DFT results

crystal & system & theory & remark & result \\
\hline
gaseous InMe3(NH3) & name: amminetrimethylindium & binary-encounter-Bethe (BEB) theory on Hartree-Fock orbitals with an ωB97M-V threshold & not checked against measurements & σ_ion (total, electron impact, 10 eV) 0.608 Å²; σ_ion (total, electron impact, 12 eV) 1.41 Å²; σ_ion (total, electron impact, 15 eV) 3.08 Å²; σ_ion (total, electron impact, 20 eV) 6.76 Å²; σ_ion (total, electron impact, 30 eV) 11.9 Å²; σ_ion (total, electron impact, 50 eV) 16.2 Å² \\
baddeleyite-type HfO2 & Ta_Hf defect, net spin 1 μB at charge 0 and 2 μB at charge -1 & HISS & such values missed their lab check & E_opt (vertical), electron photoionization to the conduction band from charge -1 1.67 eV \\
the gas-phase dissociative electron attachment e⁻ + AsO(OH) → As(OH) + O⁻ & - & CCSD(T)//ωB97X-D3(BJ) & not checked against measurements & 0 K thermochemical limit for the reaction 4.26 eV \\
bare Cu(111) versus amorphous Si2N2O with 1.7 NH2, 3.4 OH and 3.4 NH per nm² & initial uptake of (cyclopentadienyl)tris(dimethylamido)hafnium with no inhibitor, precursor at 10 Pa & transition-state theory on r²SCAN+rVV10 (no better than guessing on published processes) & this method missed its lab check on sticking probabilities; first steps on ideal surfaces, not a film's selectivity; one patch of a glass that a learned potential made; the slab has a lower form; this approach missed its lab check on selectivity; uptake on Cu(111) may be too high & log10 of the uptake rate ratio of Cu(111) to Si2N2O at 150 °C 0.0; log10 of the uptake rate ratio of Cu(111) to Si2N2O at 250 °C -0.1; log10 of the uptake rate ratio of Cu(111) to Si2N2O at 350 °C -0.5 \\